First-principles data

[PBEsol] TiZrO4 [R-3m], at 3 GPa: unit-cell edge length a = 3.496 Å, cell length c = 16.73 Å, density = 5.713 g/cc, mean distance to the closest neighbouring atom = 2.080 Å, distance from titanium to the closest atom in its first coordination shell = 2.036 Å, maximum distance from Ti to its first-shell neighbors = 2.110 Å; vs experiment: TiZrO4 (orthorhombic, Pbcn) at ambient pressure: density 5.15 g/cm³ (theoretical density from unit cell)